DFT results

| formula | symmetry | system | theory | HSE06 electron injection barrier from silicon at the most stable face [eV] | energy barrier for hole transfer from silicon at the most stable face with the HSE06 hybrid functional [eV] | HSE06 limiting injection barrier from Si [eV] |
|---|---|---|---|---|---|---|
| MgCdZn₂S₄ | No. 82 | (102) surface plane, against: Si | band alignment (HSE06, as a correction to r2SCAN+rVV10) | 0.75 | 1.39 | 0.75 |